{"formula": "InAu₂Zr₃", "sg": "P4/mmm", "xc": "r²SCAN", "formation enthalpy [eV atom⁻¹]": -0.5}